formula	symmetry	case	functional	remark	result
monoclinic HfO2	P21/c	interstitial Ir, charge +1, atom: O with 1 Ir at 2.06 Å and 3 Hf at 2.11 to 2.24 Å, 2.1 Å from the defect	DFT-r2SCAN	-	O Bader charge q (ground state) -1.22 e; Δq$_{Bader}$(O) relative to the pristine bulk 0.07 e
InGaZnO$_{4}$ (amorphous, low density, 5.53 g/cm³)	-	In atom (with a share of the trapped electrons; neighbours O at 2.09, 2.23, 2.31 and 2.42 Å; nearest metal Zn at 2.79 Å; 1.69 Å from the defect) at an O vacancy holding one H (charge -1; as H on metal; the missing O was bonded to 2 In and 1 Zn; nearest metals Zn at 1.7 Å, In at 1.7 Å, In at 2.3 Å, Zn at 3.2 Å and In at 3.3 Å)	HSE06 ΔSCF on r2SCAN geometries	not checked against measurements; a learned potential made the glass; metals trap two of the electrons, and in HSE06 such forms are almost never as stable as charge +1; without the cell's charged background, about 0.2 eV higher per unit of positive charge	In 3d core-level binding energy shift relative to the In average in the defect-free film -0.58 eV
clean molybdenum (110) surface	-	reaction Mo(NtBu)2(NMe2)2 → Mo(NtBu)2(NMe2)* + NMe2* (Mo(NtBu)2(NMe2)2 = bis(tert-butylimido)bis(dimethylamido)molybdenum) at a full inhibitor layer of butanal (bound by butanal → C4H7O* + ½ H2; 5.9 per nm²), less one molecule per cell,, in-plane cell area 1.54 nm²	optB88-vdW//r2SCAN+rVV10	not checked against measurements; a structure isn't fully relaxed; from a constrained structure, not a true saddle	E$_{TS}$ relative to the separated reactants 4.14 eV; activation barrier from the adsorbed state 5.15 eV; E$_{TS}$(inhibited) − E$_{TS}$(uninhibited), each at its best site 8.16 eV
alpha-quartz SiO$_{2}$	P3$_{2}$21	F$_\text{i}$-Ge$_\text{Si}$ complex, charge 0, spin 1/2, about C1 symmetry, nucleus: Si with 4 O at 1.60 to 1.63 Å, 2.93 Å from the atom with the most spin	DFT-HSE06	HSE06, which gave the structure, may spread the hole too far; the isotropic part lacks core polarization	isotropic ²⁹Si hyperfine parameter A$_{iso}$ 0.87 MHz; anisotropic HF interaction constant b for ²⁹Si (defined by A∥ = a + 2b) -0.60 MHz
CH3N(C)CH2 adsorbed on Ru(0001)	-	-	r2SCAN+rVV10//rev-vdW-DF2	the same calculation in rev-vdW-DF2 missed its lab check	formation energy w.r.t. CH$_{4}$(g) + NH$_{3}$(g) + H$_{2}$(g) 2.76 eV
Si	-	Y$_\text{i}$, charge +3, atom: Si with 4 Si at 2.31 to 2.52 Å and 1 Y at 2.61 Å, 2.6 Å from the defect	r2SCAN ΔSCF	such values missed their lab check; one k-point can split like atoms by about 0.3 eV; the frozen core may make Si's shifts 10 to 20% too large	E$_{B}$(Si 2p) − E$_{B}$(Si 2p, perfect crystal) 1.42 eV; initial-state contribution to the Si 2p core-level shift relative to the perfect crystal 1.56 eV; final-state relaxation contribution to the Si 2p BE shift from the perfect-lattice value -0.14 eV
alpha-Al$_{2}$O$_{3}$	R$\bar{3}$c	As$_\text{Al}$, charge -3, spin 1/2, about C1 symmetry, nucleus: As with 2 O at 1.99 to 2.01 Å, part of the defect and with the most spin	DD-PBE0 on HSE06 geometries	this charge is never the stable one; the isotropic part lacks core polarization	Fermi contact hyperfine constant of ⁷⁵As -136 MHz; ⁷⁵As anisotropic hyperfine constant b (A∥ = a + 2b) 249 MHz